Formula & Symmetry & System & Functional & Remark & Result \\
\hline
Ca$_{3}$SeO$_{6}$ & #148 & - & r²SCAN & - & highest phonon frequency 708 cm-1; mean phonon frequency 368 cm-1; Debye temperature of the mean phonon frequency 706 K; widest phonon gap 50 cm-1; zero point energy 68.4 meV/atom; isochoric specific heat at 298 K 0.641 J/(g K) \\
CaRuAsF & #129 & - & r²SCAN & - & plasma energy 2.7 eV; root mean square Fermi speed 0.44 ×10⁶ m/s; coupling weighted logarithmic mean phonon energy 16 meV; coupling weighted root mean square phonon energy 21 meV; lambda times mean square phonon energy 84 meV²; phonon energy below which half of lambda lies 18 meV \\
CeHf$_{7}$O$_{16}$ & #1 & for T = 600 K & r²SCAN & - & median free path (heat carriers) 23 nm; median speed (heat carriers) 2.9 km/s; median lifetime (heat carriers) 7.4 ps \\
PbB2O3F2 & P31m & electrons & r²SCAN+SOC & - & highest power factor over relaxation time (300 K) 15 ×10¹⁰ W/(m K² s); highest power factor over relaxation time (600 K) 26 ×10¹⁰ W/(m K² s); highest power factor over relaxation time (900 K) 27 ×10¹⁰ W/(m K² s) \\
Ba2AuN & R-3m & - & r²SCAN+SOC & The undoped crystal's own electrons and holes change the coefficient by 10 μV/K or more up to 10¹⁸ per cm³ at 600 K and up to 10¹⁹ at 900 K, and the second set's often at heavier doping and lower temperature too. Those values, of which some even have their sign reversed, hang on the gap, and on giving electrons and holes the same relaxation time. r2SCAN usually makes a gap too narrow. HSE06 gives these bands a gap of 0.93 eV & undoped Seebeck coefficient (a, 600 K) -271 μV/K; undoped Seebeck coefficient (a, 900 K) -211 μV/K; undoped Seebeck coefficient (c, 600 K) -120 μV/K; undoped Seebeck coefficient (c, 900 K) -96 μV/K \\
Ca$_{3}$Fe$_{2}$N$_{4}$ & #44 & for T = 600 K & r²SCAN & - & median speed (heat carriers along the worst direction) 2.1 km/s; median lifetime (heat carriers along the worst direction) 1.5 ps \\
Zn2SnGeP4 & I-4 & - & r²SCAN & - & mean on site force constant (Zn) 112 N/m; mean on site force constant (Sn) 198 N/m; mean on site force constant (Ge) 207 N/m; mean on site force constant (P) 184 N/m \\
scheelite-type DyNbO$_{4}$ & - & - & r²SCAN & - & electronic permittivity 4.45; ionic permittivity 14.1; refractive index 2.11; birefringence 0.067; reflectance below the gap 0.127; electronic polarisability 9.43 Å³ per formula unit \\